Compound  Symmetry  Case  Method  Remark  Result
Sr$_2$NiIr$_2$  P4/mbm, #127  -  r2SCAN  -  mass density 9.81 g/cm³; E$_{compound}$ − E$_{competing}$ phases 280 meV/atom; cohesive energy per atom 4.51 eV per atom; DOS at the Fermi level 0.59 per eV per atom
Ga$_3$SiCN$_3$  Pm, #6  -  r2SCAN  without LO-TO splitting  top zone-centre optical mode 796 cm^-1
AuInSe$_2$  R$\bar{3}$m, #166  -  r2SCAN  -  formation enthalpy -0.42 eV per atom
ordered MgTe$_{0.25}$Se$_{0.5}$S$_{0.25}$  P$\bar{4}$m2, #115  (113) face  r²SCAN+rVV10  -  surface energy 0.70 J m-2
Tm$_2$Ru  I4/mcm, #140  (100) face  r2SCAN  -  workfunction 2.33 eV
CuPO4  C2/c  -  r²SCAN+U  -  G-modulus 27 GPa; modulus of elasticity 66 GPa
zircon-type ErVO$_4$  -  temperature: 300  Boltzmann equation in r²SCAN+U  -  average lattice thermal conductivity at room temperature from the Boltzmann transport equation with r2SCAN+U 7.82 W/m-K; lowest directional κ$_L$ at room temperature (r²SCAN+U) 7.31 W/m-K; κ$_L$,max/κ$_L$,min (r2SCAN+U, 300 K) 1.21; mode-averaged phonon linewidth normalized by frequency at room temperature in r2SCAN with a Hubbard U correction 2.1 %; κ$_C$/(κ$_P$ + κ$_C$) at room temperature (r2SCAN+U phonon BTE) 4.56 %
Li$_2$GeO$_3$  Cmc2$_1$, #36  -  r2SCAN  -  G-modulus 45 GPa; modulus of elasticity 112 GPa